Simulation summary

With r2SCAN-D4//ωB97X-D3(BJ), we obtain for the gas-phase dissociative ionization e⁻ + AuCl(CO) → Au(CO)⁺ + Cl + 2 e⁻ (remark: not checked against measurements) a thermochemical threshold at 0 K of 12.58 eV.
With r2SCAN + T-matrix and Boltzmann transport, we obtain for As$_{\mathrm{Al}}$ in alpha-Al$_{2}$O$_{3}$ (space group R$\bar{3}$c) (charge state -2, off-center As, free-carrier scattering neglected, defect concentration 1×10²⁰ cm⁻³) (remark: this method missed its lab check on dopants that give free carriers; the defect's scattering is probably a little low) a lattice thermal conductivity perpendicular to the c axis at room temperature of 25.5 W/mK and a lattice thermal conductivity along the c axis at room temperature of 25.7 W/mK.
With r2SCAN + a Boltzmann size-effect model, we obtain for cubic ordered Mg$_{0.5}$Zn$_{0.5}$Ag (space group Fm$\bar{3}$m) ((110) single crystal, transport along [1$\bar{1}$0], fully diffuse surface scattering (p = 0)) (remark: not checked against measurements; its bulk resistivity comes from a calculation that missed its lab check) an electrical resistivity at T = 295 K for a square cross-section interconnect line with 5 nm width of 24.0 uOhm cm, an electrical resistivity at T = 295 K for a square cross-section interconnect line with 10 nm width of 14.2 uOhm cm and an electrical resistivity at T = 295 K for a square cross-section interconnect line with 20 nm width of 9.22 uOhm cm.
With r2SCAN+rVV10, we obtain for the reaction Mo(cht)(CO)2* + H2 → Mo(cht)(CO)(H2)* + CO on Mo(cht)(CO)$_{2}$* on a-Si$_{3}$N$_{4}$ (4.3 NH$_{2}$ and 4.3 NH per nm²), formed via Mo(cht)(CO)$_{3}$ → Mo(cht)(CO)$_{2}$* + CO (simulation cell cross-section 1.16 nm²) (remark: one patch of a glass that a learned potential made; the slab has a lower form) a Mo–H separation at the saddle point for the bond that forms of 2.11 angstrom, a Mo–C separation at the saddle point for the bond that breaks of 2.58 angstrom and a lower bound on the saddle-point imaginary frequency of 291 cm-1.
With r2SCAN ΔSCF on r2SCAN+rVV10 geometries, we obtain for a surface Mo atom (bonded to 2 O and 10 Mo, and to O of the adsorbate; 1.1 Å below the adsorbate-free surface's top heavy atom) beside intact adsorbed tBuCOOH on Mo(110)-(2×1) with 0.5 ML of O in threefold hollow sites (areal coverage of 0.89 per square nanometer) (remark: its lab check passed, but had no case like this) a Mo 3d5/2 BE (vs. E$_{F}$, one-point calibration to experiment) of 228.39 eV, a Mo 3d5/2 binding energy shift relative to the substrate peak of 0.50 eV, a Mo 3d5/2 core-level shift excluding final-state screening, relative to the same line of the substrate of 0.58 eV and a final-state contribution to the Mo 3d5/2 core-level shift relative to the substrate peak of -0.08 eV.
Calculations on orthorhombic NaPd$_{3}$Si$_{2}$ (space group Imm2) (r2SCAN-relaxed structure, c < a < b) with r2SCAN + SOC yield an areal ballistic conductance for transport normal to the (001) plane of 0.252 ×10¹⁵ S/m², an areal ballistic conductance for transport normal to the (100) plane of 0.222 ×10¹⁵ S/m², an areal ballistic conductance for transport normal to the (010) plane of 0.266 ×10¹⁵ S/m², an areal ballistic conductance for transport normal to the (110) plane of 0.255 ×10¹⁵ S/m², an areal ballistic conductance for transport normal to the (101) plane of 0.256 ×10¹⁵ S/m² and an areal ballistic conductance for transport normal to the (011) plane of 0.260 ×10¹⁵ S/m².
Calculations on an O atom (in MoO2; bonded to Mo) of the adsorbed product of the step MoO2Cl* → MoO2* + Cl* (earlier: MoO2Cl2 dissociates at its bond to Cl) on bare Ir(111) (coverage 0.98 per nm²) with PBEsol ΔSCF on r2SCAN+rVV10 geometries (remark: not checked against measurements; the product may have lower forms) yield an O 1s binding energy shift relative to O bonded to Mo in gas-phase MoO$_{2}$Cl$_{2}$ (work function of the adsorbate-free surface added) of -3.59 eV.
Calculations on a periodically ordered alloy containing 1 Zn_Si per 16 Si lattice sites in Si (space group Fd$\bar{3}$m) (charge-neutral Si$_{15}$Zn cell with F$\bar{4}$3m symmetry, sheared on the (111) plane in the [11$\bar{2}$] direction, remaining stresses relaxed to zero) with DFT-r2SCAN yield a shear-induced dilatation at 21% shear strain of -1.4 %, a shear-induced dilatation at 24.5% shear strain of -2.1 %, a shear-induced dilatation at 28% shear strain of -2.8 %, a shear-induced dilatation at 31.5% shear strain of -3.6 %, a shear-induced dilatation at 35% shear strain of -4.5 % and a shear-induced dilatation at 38.5% shear strain of -5.5 %.
With DFT-r2SCAN, we obtain for an O atom (bonded to 2 Ga and 1 Zn; 3.88 Å from the defect) at an O vacancy holding one H (charge +1; as H on metal; the missing O was bonded to 2 Ga and 1 Zn; nearest metals Ga at 1.7 Å, Ga at 1.8 Å, Zn at 3.4 Å, Ga at 3.9 Å and In at 3.9 Å) in low-density amorphous structure of InGaZnO$_{4}$ at 5.24 grams per cubic centimetre (remark: such values missed their lab check; a learned potential made the glass) a ¹⁷O quadrupolar coupling constant C_Q of 5.39 MHz and an EFG tensor asymmetry of 0.46.
With r2SCAN+rVV10, we obtain for the etch step (*O)3Si(CH3) + HF(g) + NH3(g) → (*O)3SiF + CH4(g) + NH3(g) (HF replacing CH3, with NH3 as the proton's relay) on amorphous SiO$_{2}$ with 4.1 × 10¹⁴ Si-CH$_{3}$ groups/cm² (at the Si atom initially coordinated to three O at 1.61, 1.64 and 1.66 Å and one C at 1.84 Å, breaking the 1.84 Å bond, 1.45 nm² supercell) (remark: this method missed its lab check on barriers; a higher saddle may lie on the way; may include the release of crowding strain; one patch of a glass that a learned potential made; one site of one small amorphous model; the saddle covers only a later part of the step) an E$_{act}$ (adsorbed reactants → TS) of 1.65 eV and an energy of the transition state with respect to the infinitely separated reactants of 0.49 eV.
With rev-vdW-DF2, we obtain for an ordered monolayer of the sulfonic acid C12H26O3S (R-SO3H → RSO3* + ½ H2, R = dodecyl) on pristine (0001) facet of Ru (surface density 4.54 molecules per nm², 2 in each cell) (remark: this kind of calculation missed its lab check; such tilts were far too large) a tail tilt ⟨θ⟩ from the surface normal of 39.5 deg.
Calculations on the Vac$_{\mathrm{N}}$–Vac$_{\mathrm{Ga}}$ complex in wurtzite GaN (charge +2, spin 1, about Cs symmetry, nucleus: Ga with 4 N at 1.93 to 1.94 Å, 1.93 Å from the atom with the most spin, mean of 2 alike) with r2SCAN on HSE06 geometries (remark: the isotropic part lacks core polarization; in a test radical the isotropic part was over 25% off the all-electron value) yield an isotropic hyperfine parameter a(⁶⁹Ga) of -50.7 MHz and a b(⁶⁹Ga) (axial hf term, A∥ = a + 2b) of 2.04 MHz.
With TASK, we obtain for a Si dangling bond (backed by three Si) near the interface of nitrided SiO2 on Si(001) (1.4 Å into the Si from interface 1) (remark: one site in one model; shallow levels aren't counted) a preferred charge state for a Fermi level at the Si valence-band edge of 0.00 e and a stable charge q with the Fermi energy at the bottom of the Si conduction band of -1 e.
With DFT-PBEsol, we obtain for the Vac$_{\mathrm{Al}}$–Zr$_{\mathrm{Al}}$ complex in 2H-AlN (at the energy minimum of the migration path) (remark: a rival form or path lies close; not checked against measurements) a lowest principal elastic dipole moment at charge -2 and E$_{F}$ = E$_{v}$ (positive sign: defect expands the lattice) of -12.8 eV, an intermediate principal double-force moment of the defect (elastic dipole, positive = expansive), charge -2, Fermi level at the top of the valence band of 25.7 eV and a P$_{1}$ in the -2 charge state for E$_{F}$ = E$_{v}$ (elastic dipole principal values ordered P$_{1}$ ≥ P$_{2}$ ≥ P$_{3}$, positive for dilatation of the crystal) of 28.3 eV.
Calculations on the reaction O-H* + Ta(NMe2)5 → O-Ta(NMe2)4* + HNMe2 (Ta(NMe2)5 = pentakis(dimethylamido)tantalum) on amorphous HfO$_{2}$ with 6.7 OH per 100 Å² of surface (10 Pa gas pressure, 1.19 nm² cell) with transition-state theory on HSE06-D3(BJ)//r2SCAN+rVV10 (remark: r2SCAN+rVV10 missed its lab check on sticking probabilities; a lower, reacted state exists; an upper limit; no saddle was found; one patch of a glass that a learned potential made) yield a base-10 logarithm of the per-site net rate in s⁻¹ at 150 °C, assuming no competing reactions of 4.1, a base-10 logarithm of the per-site net rate in s⁻¹ at 250 °C, assuming no competing reactions of 4.1, a base-10 logarithm of the per-site net rate in s⁻¹ at 350 °C, assuming no competing reactions of 4.0 and a base-10 logarithm of the per-site net rate in s⁻¹ at 450 °C, assuming no competing reactions of 4.0.
Calculations on Y/Ta co-substituted HfO$_{2}$ (monoclinic, P21/c) with cation fractions of 6.25% and 6.25%, respectively (σ = 0, single SQS configuration, Hf$_{28}$Y$_{2}$Ta$_{2}$O$_{64}$) with r2SCAN+rVV10 (remark: not checked against measurements) yield a Hill-averaged bulk modulus of 183 GPa and a G$_{VRH}$ of 100 GPa.